Simulation summary

Q: What does DFT (r2SCAN) give for C3Hf2Ti2 [C2/m, #12]?
A: The bulk modulus is 195 GPa.